{"formula": "Tl2TeI6", "sg": "P4/mnc", "xc": "r2SCAN+rVV10", "formation enthalpy [eV per atom]": -0.4}
{"formula": "LaTe2", "sg": "P4/nmm, tetragonal", "xc": "r²SCAN", "formation enthalpy [eV per atom]": -1.6}